r2SCAN molecular dynamics gives one impact of a neutral 25 eV He atom on adsorbate-free W(100) (incident along the normal, on a line that passes 0.42 Å from W at the top and 1.76 Å from W 1.5 Å below the top, slab at 0 K) (remark: not checked against measurements; one trajectory, not a mean) a kinetic energy of the scattered He of 23.54 eV, a fraction of incident energy retained by the reflected He of 94.2 %, an angle of reflection θr of He relative to the normal of 53 degrees and an angle between the incident and final velocities of the scattered He of 127 degrees.